Calculated properties

formula; space group; case; method; remark; result
β-Cu2HgI4; I-42m; -; GGA-PBEsol; -; E_f -0.39 eV/atom
Ag6N2O6SeS; R3; -; TASK; -; theoretical energy gap 1.87 eV
trigonal Ga₃Sb₂; P3̄m1; -; WC; doubtful: it includes the strain energy of another functional's geometry; E_f 0.03 eV/atom
InGeTe2; R-3m; -; MACE-MPA-0 (machine-learned potential); without LO-TO splitting; maximum zone-center phonon frequency (no LO-TO splitting) 135 cm-1
tetragonal TiPtZn; P4/nmm; -; HSE; -; atomic volume 15.8 Å^3/atom
rhombohedral Sr₂Sc; R3̄m; -; HISS; -; "DOS within ~0.2 eV of E_F 1.520 states/eV per atom; mean Fermi velocity ⟨v_F⟩ 2.161 10⁵ m/s; G_H 6.73 GPa; VRH-averaged elastic modulus E 17.87 GPa; elastic constant C11 26.25 GPa; elastic constant C12 14.70 GPa"
trigonal HfTi₂SiC₄; P3m1; (0001) biaxial strain, ε = -0.8%; GGA-PBEsol; -; atomic volume 12.7 Å^3/atom
cubic Zr₆CuAg; Pm3̄; -; MACE-MPA-0 (machine-learned potential); -; lowest optical phonon frequency at Γ (imaginary shown as negative) 84.10 cm-1
orthorhombic Cs₂PdSe₂; Immm; -; PET-OMAD-S (machine-learned potential); without LO-TO splitting; maximum zone-center phonon frequency (no LO-TO splitting) 229 cm-1
cubic LiYPdSi; F4̄3m; -; BEEF-vdW; -; atomic volume 16.9 Å^3/atom
orthorhombic RbZnAuS₂; Cmme; -; GGA-PBEsol; -; "harmonic mean of the directional hole effective masses 0.348 m0; G_H 8.48 GPa; VRH-averaged elastic modulus E 22.88 GPa; VRH Poisson's ratio 0.349; longitudinal sound velocity v_l (polycrystalline) 2.557 km s⁻¹"
tetragonal Pt₂Al; I4/mmm; -; GGA-PBEsol; -; theoretical energy gap 0.00 eV